Computed values

compound & space group & system & method & remark & result \\
\hline
monoclinic TaNbCSe$_{2}$ & Cm & - & r²SCAN-L & - & near-Fermi-level density of states (DOS, window half-width ≈ 0.4 eV) 0.248 states/eV per atom \\
cubic MgO$_{2}$ & - & point defect Ti$_{Mg}$, 1 in 16 & r²SCAN & - & total spin moment m$_{s}$ of the cell 2 Bohr magnetons; largest local magnetic moment (spin contribution) 0.789 Bohr magnetons \\
Sb3O4Cl & P2/c & neutral Cl vacancy, 32-atom cell & HSE06 & - & computed width of the largest electronic gap close to E$_{F}$ 2.136 eV; computed HOMO-LUMO gap 0.945 eV; total spin moment m$_{s}$ of the cell 1 Bohr magnetons \\
Y3Sc2AlN6 & C2/m & (010) surface, 9.8 Å film & r²SCAN & - & conduction band minimum below the vacuum level 1.75 eV \\
MnS6F2 & C2/m & sheet, 2 layers & rVV10 & not the ground state & net magnetization 0.56 μB per atom \\
trigonal BaSrAg$_{2}$Sb$_{2}$ & P$\bar{3}$m1 & neutral point defect V$_{Ag}$, 24-atom cell & r²SCAN & - & mean radial displacement of the defect's first coordination shell (positive outward) -0.031 Å; largest displacement of a host atom 0.080 Å \\
(010)-oriented monoclinic NaNiO$_{2}$ surface & P2$_{1}$/c & 4.5 Å film & r²SCAN & - & net magnetization 0.25 μB per atom \\
(10$\bar{1}$0)-oriented hexagonal FePt$_{2}$ surface & P6$_{3}$/mmc & 14.9 Å film & HSEsol & - & computed band gap 0.00 eV \\